DFT results

According to DFT (r2SCAN), InCo5Ti4 (space group No. 123) has an interband part of Im ε(ω) at a photon energy of 0.5 eV of 45, an interband part of Im ε(ω) at a photon energy of 0.75 eV of 24, an interband part of Im ε(ω) at a photon energy of 1 eV of 12, an interband part of Im ε(ω) at a photon energy of 1.25 eV of 14, an interband part of Im ε(ω) at a photon energy of 1.5 eV of 17 and an interband part of Im ε(ω) at a photon energy of 2 eV of 21.
According to r2SCAN+rVV10, PaHCl (space group No. 166) has a magnitude of the Cl quadrupole coupling constant of 4.98 MHz and a highest pure quadrupole resonance frequency of chlorine of 2.49 MHz.
At the r2SCAN + SOC level, SrTe2F10 (space group No. 15) shows a VB spin splitting of 0.00 meV, a VB spin-splitting coefficient α of 0.00 eV Å, a CB spin splitting of 0.00 meV and a conduction-band spin-splitting constant α of 0.00 eV Å.
According to DFT (r2SCAN), SnNiGdLi (space group No. 216) has a nearest-neighbour bond length d(Gd–Ni) of 2.84 Å, a nearest-neighbour bond length d(Li–Gd) of 2.84 Å and a nearest-neighbour bond length d(Li–Sn) of 2.84 Å.